First-principles data

[r2SCANh] strontium copper oxychloride (I4/mmm): formation enthalpy = -2.40 eV atom⁻¹
[HSEsol] lanthanum tetraboride (P4/mbm): formation enthalpy = -0.63 eV atom⁻¹
[rev-vdW-DF2] CrB-type yttrium monosilicide: formation enthalpy = -0.89 eV atom⁻¹; vs experiment: formation enthalpy -135 kJ/mol (298 K)
[r2SCAN+rVV10] tetragonal strontium carbide (I4/mmm): formation enthalpy = -0.14 eV atom⁻¹; vs experiment: formation enthalpy -84.5 kJ/mol, or -0.292 eV/atom (tetragonal, 298 K)
[r2SCAN] antifluorite rubidium sulfide (Fm-3m): formation enthalpy = -1.21 eV atom⁻¹; vs experiment: formation enthalpy -83.2 kcal/mol (298 K)
[HSE06, corrected for spin-orbit coupling] Cs2Hg3S4 (Ibam): formation enthalpy = -0.70 eV atom⁻¹
[r2SCAN+rVV10] HfAg (P4/nmm): formation enthalpy = -0.12 eV atom⁻¹
[HSE06] chalcopyrite CuInSe2 (I-42d): formation enthalpy = -0.59 eV atom⁻¹; vs experiment: formation enthalpy -200 kJ/mol